[hybrid DFT (HSE06)] La6SbTe3S2 (C2/m), (010) surface, 19.6 Å film (remark: doubtful: it includes the strain energy of another functional's geometry): surface formation energy = 0.85 J m⁻²
[DFT (PBEsol)] BeZn2S3(010) (Imm2), 5.5 Å slab: surface formation energy = 0.63 J m⁻²
[hybrid DFT (HSE06)] CaO2 (Pna21), (010) surface, 3.6 Å film: surface formation energy = 0.93 J m⁻²
[hybrid DFT (HSE06)] KCdBiCl6(11-20) (P312), 3.5 Å slab: surface formation energy = 0.17 J m⁻²
[PET-OMat-S (machine-learned potential)] ErCu2Si2(100) (I4/mmm), 3.9 Å slab: surface formation energy = 1.51 J m⁻²
[DFT (r2SCAN)] CaYAuGe (F-43m), (110) surface, 10.1 Å film: surface formation energy = 0.82 J m⁻²
[vdW-DF-C09] Ca3InN3(001) (Cmcm), 12.5 Å slab (remark: doubtful: it includes the strain energy of another functional's geometry): surface formation energy = 0.89 J m⁻²
[DFT (r2SCAN)] Ta2WMn(110) (Fm-3m), 8.8 Å slab (remark: doubtful): surface formation energy = 2.68 J m⁻²